Computed values

At the DFT-PBEsol level, Be-substituted polar orthorhombic HfO2 with Be on 3.12% of cation sites and 1.56% of the O sites vacant to compensate it ((111) film, biaxial strain ε = -2%, one Hf31BeO63 quasirandom cell, lowest-lying unconstrained +P to −P path found, 32 f.u.) (remark: not checked against measurements) shows a switching barrier of 32.7 meV per formula unit. According to r2SCAN+rVV10, polar Pca2₁ HfO2 with cation-site Al and anion-site H fractions of 6.25% and 3.12% respectively (zero stress, one Hf30Al2O62H2 SQS supercell, coherent switching path through the t-phase) (remark: not checked against measurements; the tetragonal structure is distorted) has a switching barrier of 72.9 meV per formula unit, an energy of the reversed state relative to the start, with the dopants left in place of 37.4 meV per formula unit and a spontaneous polarization (half the charge switched along c) of 49.4 μC/cm². At the DFT (r2SCAN) level, polar orthorhombic Hf0.5Zr0.5O2 (space group Pca2_1) with 6.25% of the cations replaced by Y and 3.12% by W (fully relaxed, one Zr15Hf14Y2WO64 SQS, uniform shift-across (SA) switching path through Pbcm, O passing through the cation planes) (remark: not checked against measurements) shows a switching barrier of 159.6 meV per formula unit, an energy of the reversed state relative to the start, with the dopants left in place of 1.9 meV per formula unit and a spontaneous polarization (half the charge switched along c) of 69.0 μC/cm². At the DFT-PBEsol level, Cd-doped wurtzite ZnO with Cd on 8.33% of cation sites ((0001) film, biaxial strain ε = -3%, one Zn44Cd4O48 quasirandom cell, lowest-lying unconstrained +P to −P path found, 48 f.u.) (remark: not checked against measurements) shows a switching barrier of 65.8 meV per formula unit. At the DFT (LDA) level, wurtzite-type AlN with magnesium substituted on 16.7% and zirconium on 16.7% of the cation sites ((0001) film, -2% biaxial strain, Al32Mg8Zr8N48 SQS cell, homogeneous polarization switching via the h-BN-like structure) (remark: not checked against measurements) shows a switching barrier of 362.2 meV per formula unit, an energy of the reversed state relative to the start, with the dopants left in place of -5.8 meV per formula unit and a spontaneous polarization (half the charge switched along c) of 127.5 μC/cm². According to DFT (r2SCAN), AlN (wurtzite), Si content 6.25% of cation sites, compensating cation vacancies 2.08% of cation sites ((0001) film, biaxial strain ε = -1%, one Al44Si3N48 quasirandom cell, lowest-lying unconstrained +P to −P path found, 48 f.u.) (remark: not checked against measurements) has a switching barrier of 69.2 meV per formula unit. According to HSE06 on r2SCAN+rVV10 geometries, In-substituted polar orthorhombic HfO2 with In on 6.25% of cation sites and 1.56% of the O sites vacant to compensate it (film orientation (001), biaxial strain -2%, one Hf30In2O63 SQS, switching path: uniform, via tetragonal) (remark: not checked against measurements) has a switching barrier of 58.3 meV per formula unit. At the DFT (LDA) level, polar HfO2 (Pca2_1, No. 29) with 12.5% Y occupancy of the cation positions, the dopants grouped on adjoining sites and 3.12% of the O positions left empty to compensate (Hf28Y4O62 cell at zero stress, coherent polarization reversal along the Pbcm pathway, O ions moving across the cation planes) (remark: not checked against measurements) shows a switching barrier of 176.8 meV per formula unit, an energy of the reversed state relative to the start, with the dopants left in place of 13.3 meV per formula unit and a spontaneous polarization (half the charge switched along c) of 71.9 μC/cm².